First-principles data

TASK on r²SCAN geometries run on F-43m InAs containing 5.6×10²⁰ cm⁻³ of Be_In defects (3.12% of In sites), non-SOC calculation, ordered array of charge-neutral dopants, undoped r2SCAN+rVV10 cell parameters (remark: not checked against measurements) finished: dopant scattering potential for holes (rms matrix element times cell volume, between states 0.52 Å⁻¹ apart and 0.24 eV from the band edge) = 38 eV Å³
BEEF-vdW on rev-vdW-DF2 geometries run on bare Cu2O(111), ordered monolayer of the amine C18H39N (R-NH2 → RNH2*, R = octadecyl) (remark: not checked against measurements; a non-stoichiometric surface may be more stable; a small difference, which magnifies errors; at one density or more, not every molecule is bonded to the surface; at one density or more, includes a rearrangement of the surface) finished: reaction energy per added molecule (on going from 3.23 to 4.84 per nm², negative if favourable) = -1.2 eV
rev-vdW-DF2 on r²SCAN+rVV10 geometries run on hydrogenated amorphous silicon carbonitride (SiCN:H) with 21% H (modelled as Si46N32C26H28), reaction Si-C + NH3 → Si-NH2 + H-C of one molecule with one Si-C bond, at one 1.96 Å bond picked for a low transition state, with the attacked Si bonded to 1 H and 3 C, and the leaving C to 4 Si at angles of 87°, 99° and 117° to the bond (remark: not checked against measurements; the glass is a bond-switching model; this glass's gap and easiest reactions may be those of defects) finished: energy of the molecule beside the bond before it reacts (relative to the free gas and the empty glass) = -0.26 eV
HSE06 on r²SCAN geometries run on amorphous In-Zn mixed oxide with a molar In-to-Zn ratio of 2:1, O atom (bonded to 2 In and 1 Zn; 3.02 Å from the defect) at an O vacancy holding two H (charge 0; as two H on metals; the missing O was bonded to 4 In; nearest metals In at 2.1 Å, In at 2.2 Å, In at 2.7 Å, In at 3.0 Å and In at 3.5 Å) (remark: such values missed their lab check; a learned potential made the glass; the structure isn't a minimum in HSE06) finished: quadrupole coupling C_Q of ¹⁷O = 5.31 MHz
r²SCAN + T-matrix and Boltzmann transport run on 4H-silicon carbide, point defect Pb_C, 4H, hexagonal carbon site, neutral charge state, defect density 1e20 cm⁻³ (remark: this method missed its lab check) finished: lattice thermal conductivity at 300 K (perpendicular to c) = 126 W/(m K), lattice thermal conductivity at 300 K (along c) = 114 W/(m K)
ωB97M-V//ωB97X-D3(BJ) run on gaseous Zr(OMe), name: methoxozirconium finished: Zr 4d share of the extra electron's orbital in the relaxed anion = 96 %, root-mean-square radius of the extra electron's orbital in the relaxed anion = 1.5 Å
r²SCAN-D4//PBE0-D3(BJ) run on gas-phase reaction Al(N(CH3)2)2(iPr-amd) → Al(CH3CH(CH3)NC(CH3)NCHCH3)(N(CH3)2)2 + CH3, iPr-amd: N,N'-diisopropylacetamidinate (remark: not checked against measurements) finished: reaction enthalpy at 298 K = 281.6 kJ/mol
LAK on r²SCAN geometries run on low-density non-crystalline InGaZnO₄ (mass density 5.53 g/cm³), O atom (bonded to 1 Ga and 3 Zn; 3.15 Å from the defect) at interstitial H (charge -1; as a hydroxyl; nearest metals Zn at 2.5 Å, Zn at 2.5 Å, Zn at 2.7 Å, Zn at 3.2 Å and Zn at 3.6 Å) (remark: such values missed their lab check; a learned potential made the glass; it may ionize in a larger cell; metals trap two of the electrons, and in HSE06 such forms are almost never as stable as charge +1; includes a lasting rearrangement of the glass) finished: quadrupole coupling C_Q of ¹⁷O = -2.37 MHz
r²SCAN+rVV10 run on SiH4 adsorbed on α-cristobalite SiO2(101) with 4.9 Si-CH3 per nm², coverage 0.61 per nm², intact finished: deformation energy of the surface = 0.01 eV, deformation energy of the adsorbate = 0.00 eV, interaction energy of the deformed adsorbate and surface = -0.17 eV, nonlocal dispersion term of the adsorption energy = -0.13 eV, zero-point energy change on adsorption = 0.04 eV, highest harmonic wavenumber of the adsorbate = 2245 cm-1
r²SCAN+rVV10 run on bare (1̄11) surface of monoclinic HfO₂, C atom (bonded to 2 H, C and Ga; C-C 1.53 Å, C-Ga 2.00 Å) of intact adsorbed GaEt3, at a coverage of 0.76/nm² finished: shortest bond length C-H = 1.09 Å, longest bond length C-H = 1.10 Å, height above the adsorbate-free surface's top heavy atom = 1.9 Å
LC-ωPBE-D3(BJ)/SMD//B3LYP-D4 run on aqueous reaction CH3C(O)OOH + SiF3(Si(SiH3)3) → CH3COOH + SiF3(OSi(SiH3)3), pure water as a continuum only, non-dissociated solutes at 1 mol/L (remark: checked against only a few measurements) finished: Gibbs energy of reaction at 25 °C = -491.9 kJ/mol
RPBE run on 2-atom Ta cluster on TiN(111) capped by 1 ML NH occupying the N sites of the following layer, lowest-energy structure found, surface reactions included (remark: the same calculation in r2SCAN+rVV10 missed its lab check; it reacts with the surface, and a lower structure may well be missing; an idealized termination) finished: binding energy per atom against isolated adatoms (positive if bound) = -0.61 eV, energy per atom relative to the bulk metal = 0.54 eV, binding energy per atom against free atoms (positive if bound) = 6.94 eV